At the HSE06+D3 level, trigonal ZnGa4Se5 in P3m1 shows a formation energy of -0.6 eV/atom.

At the r2SCAN level, the (310) surface of monoclinic CaAgI3 in C2/c shows a surface energy of 0.1 J/m2.

According to Boltzmann equation in PET-MAD, on a structure that the potential relaxed and DFT didn't, monoclinic Cs2ZnSnTe4 in C2/c (temperature: 300) has a share of the lattice thermal conductivity that is tunnelling between modes at 300 K by the Boltzmann equation in a learned potential of 37.83 %, a share of the heat-carrying phonons' scattering that is by four-phonon collisions at 300 K by the Boltzmann equation in a learned potential of 12.6 %, a free path beyond which half of the heat is carried at 300 K by the Boltzmann equation in a learned potential of 14.4 nm, a lattice thermal conductivity along a at 300 K by the Boltzmann equation in a learned potential of 0.32 W/(m K), a lattice thermal conductivity along b at 300 K by the Boltzmann equation in a learned potential of 0.30 W/(m K) and a lattice thermal conductivity along c at 300 K by the Boltzmann equation in a learned potential of 0.20 W/(m K).

According to the Boltzmann equation for a metal (on r2SCAN's electron-phonon coupling, with PBEsol's spin-orbit correction), rhombohedral CsAu2In3 in R-3m (spin-orbit: if heavy) has a phonon-limited resistivity at 300 K in r2SCAN, with any correction for spin-orbit coupling of 29.14 μΩ cm, a phonon-limited resistivity at 300 K along the best direction of 19.53 μΩ cm, a ratio of the highest to the lowest resistivity by direction of 96.71, a mean free path of electrons at 300 K in r2SCAN, with any correction for spin-orbit coupling of 10.0 nm, a Drude lifetime of the electrons at 300 K in r2SCAN, with any correction for spin-orbit coupling of 12.6 fs and a resistivity at 300 K of a square wire 8 nm wide in r2SCAN, with any correction for spin-orbit coupling of 35.6 μΩ cm.

According to r2SCAN+rVV10, rhombohedral Fe3RuS8 in R-3 has a bulk modulus of 166 GPa.

According to Meep, on r2SCAN with the gap of HSE06, rhombohedral BaZnOSe in R3m has a wire-grid extinction ratio at 193 nm of 37.0 dB and a wire-grid transmittance at 193 nm of 24 %.

According to HSE06, rhombohedral Cs2Pd3SnSe6 in R-3m has a calculated least direct gap of 1.72 eV.

At the r2SCAN level, rhombohedral LuTa2N2 in R-3m shows a shear modulus of 128 GPa and a Young's modulus of 330 GPa.

At the r2SCAN level, cubic MnNi7 in Fm-3m shows a volume of 11 Å³/atom.

At the r2SCAN+rVV10 level, CdI in P63/mmc shows a calculated least direct gap of 2.21 eV.

According to HSE06, tetragonal Zn2SnSiAs4 in I-4 has a calculated least direct gap of 1.35 eV, a density of 5.09 g/cm³ and an energy above competing phases of 7 meV/atom.

At the r2SCAN level, the (001) surface of orthorhombic ReMn2B in Cmcm shows a work function of 3.6 eV.